Calculated properties

indium gallium oxide (amorphous, 1 In per 2 Ga), O atom (bonded to 2 In and 2 Ga; 3.16 Å from the defect) at interstitial H (charge -1; as a hydroxyl; nearest metals Ga at 2.4 Å, Ga at 2.5 Å, Ga at 2.5 Å, In at 2.9 Å and Ga at 3.2 Å); LAK on r2SCAN geometries (remark: such values missed their lab check; a learned potential made the glass; metals trap two of the electrons, and in HSE06 such forms are almost never as stable as charge +1); quadrupole coupling C_Q of ¹⁷O 2.25 MHz
gaseous GaCl3(SMe2), name: trichloro(dimethyl sulfide)gallium; binary-encounter-Bethe (BEB) theory on G0W0 levels//ωB97X-D3(BJ) (remark: this method missed its lab check); peak total electron-impact ionization cross section 22.4 Å²
gaseous AlH3(OH2), name: aquatrihydridoaluminium; G0W0@ωB97X-D3(BJ)//ωB97X-D3(BJ) (remark: not checked against measurements); binding energy of occupied level 2 (counted from the highest, with levels of like energy grouped) 13.2 eV; binding energy of occupied level 3 (counted from the highest, with levels of like energy grouped) 15.7 eV; binding energy of occupied level 4 (counted from the highest, with levels of like energy grouped) 18.2 eV; binding energy of occupied level 5 (counted from the highest, with levels of like energy grouped) 21.4 eV; binding energy of occupied level 6 (counted from the highest, with levels of like energy grouped) 35.0 eV
tetragonal germanium(IV) oxide, point defect Au_Ge, charge -1, spin 1, about D2h symmetry, nucleus: Au with 6 O at 2.07 to 2.08 Å, part of the defect and with the most spin; DD-PBE0 on HSE06 geometries (remark: transition-metal guests' couplings missed their lab check; the orbital term is left out, and may be large); isotropic ¹⁹⁷Au hyperfine coupling a -142 MHz; axial ¹⁹⁷Au hyperfine coupling b (A∥ = a + 2b) -2.34 MHz
amorphous In-Ga-Zn oxide (In:Ga:Zn = 2:3:1), O atom (bonded to 1 In, 2 Ga and 1 Zn; 3.90 Å from the defect) at interstitial H (charge -1; as H on metal; nearest metals Zn at 1.7 Å, Zn at 2.0 Å, In at 2.4 Å, In at 2.8 Å and Ga at 3.6 Å); LAK on r2SCAN geometries (remark: such values missed their lab check; a learned potential made the glass; usually not the lowest form at this charge; includes a lasting rearrangement of the glass); quadrupole coupling C_Q of ¹⁷O 1.40 MHz
HfZrO4 [Pc], Y on Zr's site next to interstitial H, net spin 1 μB at charge -1 and 0 μB at charge -2, in a metastable form at charge -1; DFT-HSE06 (remark: one charge is never the lowest (negative U); such energies were too low in their lab check); vertical emission energy if radiative (electron capture at charge -1) 0.66 eV; vertical photoionization energy (electron release from charge -2) 4.99 eV
the reaction CH3CH2OH* → CH2CH2OH* + H* on Mo(110) precovered with 1.1 PhMe per nm², 1.75 nm² cell; RPBE//rev-vdW-DF2 (remark: not checked against measurements); reaction energy (each species adsorbed separately) -0.15 eV
beta-Si3N4 [P63/m], Ge on Si's site next to Ge on Si's site, charge -1, spin 1/2, about C1 symmetry, nucleus: Ge with 4 N at 1.87 to 1.93 Å, part of the defect and with the most spin; r2SCAN on HSE06 geometries (remark: this charge is never the stable one; the sign means little, as η is near 1); quadrupole coupling eQVzz/h of ⁷³Ge 24.0 MHz
2H-MoSe2 (space group P63/mmc) with F replacing 2.08% of the Se atoms (6.7×10²⁰ cm⁻³), bulk vdW solid, neutral dopant array, undoped-host lattice parameters from r2SCAN+rVV10, site point group m, SOC off; TASK on r2SCAN+rVV10 geometries (remark: not checked against measurements; another form is close in energy, and other methods may prefer it); shift of the valence band edge on doping (aligned at the host's cores) -0.008 eV; spectral weight kept by the valence band edge 97 %; share of the valence band edge on F 0.2 %; spin splitting of the valence band edge (minority minus majority) 0.022 eV; shift of the conduction band edge on doping (aligned at the host's cores) 0.013 eV; spectral weight kept by the conduction band edge 75 %
WF6 on fluorinated wurtzite ZnO(0001) (5.6 bridging F/nm²), molecular adsorption, coverage 0.92 nm⁻²; RPBE-D3//r2SCAN+rVV10 (remark: not checked against measurements; the slab has an unscreened polarization field; at best metastable, as a reacted form is lower in r2SCAN+rVV10; a bond of the surface opens); adsorption energy (negative if bound) -0.42 eV
gaseous InMe(OSiMe3), name: methyl(trimethylsiloxo)indium; binary-encounter-Bethe (BEB) theory on G0W0 levels//ωB97X-D3(BJ) (remark: not checked against measurements); total electron-impact ionization cross section at 50 eV 21.8 Å²; total electron-impact ionization cross section at 70 eV 22.9 Å²; total electron-impact ionization cross section at 100 eV 22.2 Å²; total electron-impact ionization cross section at 200 eV 17.7 Å²; total electron-impact ionization cross section at 500 eV 10.4 Å²; total electron-impact ionization cross section at 1000 eV 6.37 Å²
interstitial H close to the a-SiO2/(-201)-oriented β-Ga2O3 interface, d = 1.5 Å from interface 2 into a-SiO2, bonding: 1 O (q = +1), 1 Ga (q = -1); TASK (remark: one site in one model; shallow levels aren't counted); stable charge with the Fermi level at the VBM of β-Ga2O3 1 e; stable charge with the Fermi level at the CBM of β-Ga2O3 -1 e